Computed values

gas-phase reaction GeMe3(NMe2) → GeMe3 + NMe2; PBE0-D3(BJ) (remark: not checked against measurements); bond dissociation enthalpy (BDE) at 298 K 301.0 kJ/mol; reaction entropy ΔSr (298 K, 1 bar) 187 J/(mol K)
4H-SiC (P63mc) with Sb on 0.781% of the Si sites (3.8×10²⁰ cm⁻³), periodic array of neutral dopants, site beside 4 C (hexagonal), at the undoped r2SCAN lattice, site symmetry 3m, no spin-orbit coupling; LAK on r2SCAN geometries (remark: not checked against measurements; another form is close in energy, and other methods may prefer it); Fermi energy measured from the bottom of the conduction band for rigid filling of the undoped host bands with as many electrons 0.207 eV; density of states at EF with the host bands unperturbed and EF shifted to give the same electron concentration 4e+21 per eV per cm³
gas-phase reaction WCl4(NMe2)2 → WCl3(NMe2)2 + Cl; PBE0-D3(BJ); length of the W-Cl bond to the dissociating ligand before dissociation 2.335 Å; total Wiberg-Mayer bond index to the leaving ligand 0.78; relaxed bond stiffness (inverse compliance) of the bond being cleaved 172 N/m; net Bader charge on the leaving group in the reactant -0.55 e; electronic dissociation energy to unrelaxed fragments 371 kJ/mol
dissociative electron ionisation of an isolated CH₂FI molecule giving neutral CH₂F, I⁺ and 2 outgoing electrons; ωB97M-V//ωB97X-D3(BJ); 0 K thermochemical limit for the reaction 12.52 eV
interstitial H in amorphous In-Ga-Zn oxide (In:Ga:Zn = 1:1:2), 162-atom sample no. 1; HISS (remark: a learned potential made the glass; not checked against measurements); depth of the (+1/-1) level below the conduction band edge with each charge state at its most stable site and only the hydride counted at -1 -0.47 eV; thermodynamic (+1/-1) level measured downwards from the conduction band minimum, with the site optimized separately for each charge state -0.28 eV
wet-etch reaction in which aqueous NH₂O⁻ breaks the Ge-Ge bond of germanium modeled as a GeH₂(GeH₃)-GeH₃ cluster, 3 further explicit waters, etchant at 1 mol/L, direct path with no adduct; ωB97M-V/SMD//B3LYP-D4 (remark: this method missed its lab check); electronic energy of the reactant complex relative to the isolated reactants -25.8 kJ/mol; electronic energy of the intermediate (bond cleaved, new group on the center) relative to the separated reactants 24.1 kJ/mol; electronic energy of TS2 (H transfer) relative to the separated reactants 78.2 kJ/mol; ΔEel(separated reactants → product complex) -10.5 kJ/mol
an isolated pair of neutral Na and Mn atoms, lowest electronic state found, classical scattering by the repulsive part of the potential, by centre-of-mass energy; scalar-relativistic PBE0 (remark: not checked against measurements); σm at 100 eV 2.81 Å²; σm at 300 eV 1.51 Å²; σm at 1000 eV 0.697 Å²; σm at 3000 eV 0.319 Å²
an extra O atom in amorphous WSi2, in one cell, at the highest saddle of the easiest endless path, with nearby atoms Si 1.63, W 2.09, Si 2.14 Å away, without zero-point energy; PBEsol on rescaled r2SCAN geometries (remark: not checked against measurements; for H in metallic glasses such barriers are mostly above the measured ones; a learned potential made the glass); activation energy for permeation per atom relative to triplet O₂ gas -0.56 eV; activation energy for diffusion 2.27 eV
tin adatom on molybdenum (110); RPBE (remark: the same calculation in r2SCAN+rVV10 missed its lab check on barriers); adatom migration barrier for hopping in the most favourable direction 0.375 eV
aqueous cleavage of the Si-O bond of Si(OH)2(O⁻)-OSiH3 (a cluster model of SiO2 in an alkali) by HF2⁻, 3 further explicit waters, etchant at 1 mol/L, associative path; r2SCAN-D4/SMD//B3LYP-D4 (remark: this method missed its lab check; continuum solvation is poor at so high a charge); ΔG‡(25 °C, largest rise from reactants or any earlier minimum) 57.6 kJ/mol; lg(k/s⁻¹) per bond from Eyring theory at 25 °C and c(etchant) = 1 mol/L 2.7
gaseous AlH(CF3), name: hydrido(trifluoromethyl)aluminium; ωB97M-V//ωB97X-D3(BJ) (remark: not checked against measurements); VIE 8.46 eV; IE_ad (rearranged cation structure) 6.04 eV; electron affinity (vertical) 1.44 eV; adiabatic electron affinity 1.91 eV; E(neutral) − E(anion) at the anion's equilibrium geometry 2.26 eV
gold [Fm3̄m], substitutional Ni dopant; r2SCAN + defect scattering theory; residual resistivity per atomic percent in the dilute limit 0.364 μΩ cm per at.%